First-principles data

Crystal & System & Method & Remark & Result \\
\hline
amorphous Si3N4 with 4.3 NH2 and 4.3 NH per nm² & etch step (*N)2SiF2 + HCl(g) → (*N)SiClF2 + *NH (HCl breaking the Si-N back bond; once the site has reacted with 1 HF), at the Si that starts bonded to F at 1.59, F at 1.60, N at 1.71 and N at 1.73 Å, whose 1.71 Å bond breaks, 1.16 nm² cell & r2SCAN+rVV10 & its edge-sharing tetrahedra may be unusually reactive; one patch of a glass that a learned potential made; one site of one small amorphous model; the surface is metastable, as it has a lower form & new Si-Cl bond length in the product 2.04 Å; new N-H bond length in the product 1.01 Å \\
α-quartz SiO2(0001) with 9.7 F per nm² & etch step (*O)2SiF2 + Cl2(g) → (*O)SiClF2 + *OCl (Cl2 breaking the Si-O back bond), 1.44 nm² cell & r2SCAN+rVV10 & - & new Si–Cl bond length in the product 2.02 Å; new O–Cl bond length in the product 1.69 Å \\